Simulation summary

MPB, on r²SCAN+rVV10 with the gap of HSE06 predicts that CuAsSe2 [Pnma] (gap: HSE06, wavelength: 2000, height: 310) has a minimum pitch between two waveguides at 2000 nm of 969 nm.